{"compound": "clean GaAs(001)-β2(2×4)", "system": "reaction PH3(g) → PH2* + H* (dissociative adsorption; PH2 goes to the Ga atom and H to the As atom) at a threefold atom at the trench's edge and the dimer atom that it bears (bare Ga and bare As), 2.55 nm² cell", "method": "transition-state theory on r2SCAN+rVV10", "remark": "this method missed its lab check on barriers", "common logarithm of the barrier-crossing frequency per free site, in s⁻¹, from the gas at 1 Torr and 400 °C": -0.5, "common logarithm of the barrier-crossing frequency per free site, in s⁻¹, from the gas at 1 Torr and 550 °C": 0.1, "common logarithm of the barrier-crossing frequency per free site, in s⁻¹, from the gas at 1 Torr and 700 °C": 0.5, "log10 of the rate coefficient in s⁻¹ for crossing the barrier out of the adsorbed state at 400 °C": 4.0, "log10 of the rate coefficient in s⁻¹ for crossing the barrier out of the adsorbed state at 550 °C": 5.5, "log10 of the rate coefficient in s⁻¹ for crossing the barrier out of the adsorbed state at 700 °C": 6.6}
{"compound": "gas-phase protolysis CoCp2 + CH3OH → Co(CH3O)Cp + CpH", "method": "PW6B95-D3(BJ)//ωB97X-D3(BJ)", "remark": "the same calculation in ωB97M-V missed its lab check on transition metals' reaction enthalpies", "enthalpy of reaction at 298 K [kJ mol⁻¹]": 99.3}
{"compound": "wurtzite-type ZnO with Mg substituting 25% of the cations in c-axis-oriented columns", "system": "no applied stress or strain, modeled with a Zn36Mg12O48 cell", "method": "DFT-r2SCAN", "remark": "the same calculation in r2SCAN+rVV10 missed its lab check", "εxx^∞ (x ⊥ c)": 3.77, "out-of-plane optical dielectric constant (parallel to c)": 3.85}
{"compound": "the gas-phase dissociation SiH(NH2)2⁺ → Si(NH2)2⁺ + H", "method": "ωB97M-V//ωB97X-D3(BJ)", "remark": "not checked against measurements", "fragmentation energy at 0 K [eV]": 4.12}